crystal; symmetry; method; remark; result
HgCd2MgTe4; P3m1; MACE-MPA-0+D3(BJ) (machine-learned potential); -; "arithmetic mean of the Voigt and Reuss shear moduli 11.05 GPa; Hill-averaged Young's modulus 30.23 GPa; elastic tensor component C11 54.51 GPa; elastic tensor component C12 34.65 GPa; elastic tensor component C13 25.36 GPa; elastic tensor component C33 63.51 GPa"
CuCaSrSb; I-4m2; r2SCAN meta-GGA; -; "arithmetic mean of the Voigt and Reuss shear moduli 21.36 GPa; Hill-averaged Young's modulus 54.47 GPa; ΔE_mix vs. Fm-3m Sr2CuSb and Fm-3m Ca2CuSb 14.92 meV/atom; ν (Hill average) 0.275; longitudinal wave velocity of the polycrystalline aggregate 3.847 km/s; shear sound speed (polycrystalline) 2.142 km/s"
Cu2Pd3W; P4/mmm; EAM (force field); doubtful: it relaxed to a cell whose proportions differ from the given one's by over 8%; "arithmetic mean of the Voigt and Reuss shear moduli 39.24 GPa; Hill-averaged Young's modulus 108.6 GPa; elastic tensor component C11 228.3 GPa; elastic tensor component C12 94.95 GPa; elastic tensor component C13 142.4 GPa; elastic tensor component C33 185.7 GPa"
Pb4SeTe2S; Cmmm; DFT (PBEsol); -; "arithmetic mean of the Voigt and Reuss shear moduli 28.26 GPa; Hill-averaged Young's modulus 71.33 GPa; ν (Hill average) 0.262; longitudinal wave velocity of the polycrystalline aggregate 3.272 km/s; shear sound speed (polycrystalline) 1.859 km/s; elastic Debye temperature θD 197.3 K"
TiTaW4; Cmmm; EAM (force field); -; "arithmetic mean of the Voigt and Reuss shear moduli 118.3 GPa; Hill-averaged Young's modulus 305.1 GPa; ν (Hill average) 0.289; longitudinal wave velocity of the polycrystalline aggregate 4.947 km/s; shear sound speed (polycrystalline) 2.694 km/s; elastic Debye temperature θD 352.4 K"
Fe4Mn3; I4/mmm; PET-OMat-S (machine-learned potential); -; "arithmetic mean of the Voigt and Reuss shear moduli 77.74 GPa; Hill-averaged Young's modulus 203.6 GPa; elastic tensor component C11 240.5 GPa; elastic tensor component C12 151.4 GPa; elastic tensor component C13 148.6 GPa; elastic tensor component C33 223.9 GPa"
α-silver gallium oxide; -; HSE06 hybrid DFT; -; "arithmetic mean of the Voigt and Reuss shear moduli 49.10 GPa; Hill-averaged Young's modulus 133.3 GPa; elastic tensor component C11 252.0 GPa; elastic tensor component C12 91.81 GPa; elastic tensor component C13 75.81 GPa; elastic tensor component C33 443.4 GPa"
V2Ta3C5; C2/m; PET-OMAD-S (machine-learned potential); -; "arithmetic mean of the Voigt and Reuss shear moduli 171.2 GPa; Hill-averaged Young's modulus 426.1 GPa; ν (Hill average) 0.245; longitudinal wave velocity of the polycrystalline aggregate 6.635 km/s; shear sound speed (polycrystalline) 3.857 km/s; elastic Debye temperature θD 588.0 K"
Ca2Pd3Sb; P63/mmc; PET-OMat-S (machine-learned potential); -; "arithmetic mean of the Voigt and Reuss shear moduli 32.09 GPa; Hill-averaged Young's modulus 84.88 GPa; elastic tensor component C11 129.0 GPa; elastic tensor component C12 50.82 GPa; elastic tensor component C13 51.53 GPa; elastic tensor component C33 153.5 GPa"
Cu9Ag; Cmmm; EAM (force field); -; "arithmetic mean of the Voigt and Reuss shear moduli 46.79 GPa; Hill-averaged Young's modulus 126.5 GPa; ν (Hill average) 0.352; longitudinal wave velocity of the polycrystalline aggregate 4.740 km/s; shear sound speed (polycrystalline) 2.268 km/s; elastic Debye temperature θD 328.0 K"
CrAsTe; P2_13; PET-OMat-S (machine-learned potential); -; "arithmetic mean of the Voigt and Reuss shear moduli 42.54 GPa; Hill-averaged Young's modulus 106.2 GPa; elastic tensor component C11 140.1 GPa; elastic tensor component C12 35.51 GPa; elastic tensor component C44 37.03 GPa; ν (Hill average) 0.248"
La4PSe2S; I4/mmm; SevenNet-l3i5 (machine-learned potential); -; "arithmetic mean of the Voigt and Reuss shear moduli 31.87 GPa; Hill-averaged Young's modulus 83.16 GPa; elastic tensor component C11 171.7 GPa; elastic tensor component C12 25.78 GPa; elastic tensor component C13 23.25 GPa; elastic tensor component C33 152.2 GPa"
GaAgSc2; P4/mmm; PET-OMAD-S (machine-learned potential); -; "arithmetic mean of the Voigt and Reuss shear moduli 33.63 GPa; Hill-averaged Young's modulus 88.77 GPa; elastic tensor component C11 104.1 GPa; elastic tensor component C12 66.37 GPa; elastic tensor component C13 74.60 GPa; elastic tensor component C33 99.91 GPa"
Cu4Mg2Ca; I4/mcm; SevenNet-0 (machine-learned potential); -; "arithmetic mean of the Voigt and Reuss shear moduli 11.97 GPa; Hill-averaged Young's modulus 33.77 GPa; elastic tensor component C11 86.20 GPa; elastic tensor component C12 46.46 GPa; elastic tensor component C13 50.67 GPa; elastic tensor component C33 100.6 GPa"
Au4Pd2Sr; I4/mmm; PET-OMat-S (machine-learned potential); -; "arithmetic mean of the Voigt and Reuss shear moduli 30.75 GPa; Hill-averaged Young's modulus 83.79 GPa; elastic tensor component C11 140.6 GPa; elastic tensor component C12 101.8 GPa; elastic tensor component C13 64.85 GPa; elastic tensor component C33 170.4 GPa"
WFePt2; I4/mmm; EAM (force field); -; "arithmetic mean of the Voigt and Reuss shear moduli 42.68 GPa; Hill-averaged Young's modulus 120.7 GPa; elastic tensor component C11 240.2 GPa; elastic tensor component C12 230.0 GPa; elastic tensor component C13 219.9 GPa; elastic tensor component C33 318.7 GPa"